At the DFT (r2SCAN) level, MnPt4 [No. 65] shows a theoretical density of 18.44 g/cm3, an energy relative to competing phases of -3 meV atom⁻¹, a cohesive energy of 5.61 eV/atom and a D(E_F) of 0.72 per eV per atom. According to DFT (r2SCAN), a (111)-oriented surface of elpasolite Rb2NaInF6 has a surface energy σ of 0.48 J m-2. At the r2SCAN+rVV10 level, a (10-1)-oriented surface of double perovskite Ca3TeO6 shows a surface energy σ of 1.59 J m-2. According to r2SCAN+D4, P4O6S4 [No. 120] has a net magnetization of 0.00 μ_B/atom.